Calculated properties

rVV10 predicts that hexagonal Ca$_{4}$PdCuZn$_{2}$ [#187] has a density of 3.415 g/cm³, a mean distance to the nearest neighbour of 2.823 Å, a lattice constant a of 4.382 Å, a lattice constant c of 13.48 Å and a mean distance from the Ca site to its 6 nearest neighbours of 3.116 Å.